According to r²SCAN, of the electrons alone, at long wavelengths, HgInTeCl₃ (P2₁/m, #11) has a refractive index anisotropy (Δn) of 0.404 and a refractive index (RI) of 2.156. According to r²SCAN, of the electrons alone, at long wavelengths, rhombohedral calcium uranate has a refractive index anisotropy (Δn) of 0.298 and a refractive index (RI) of 2.374.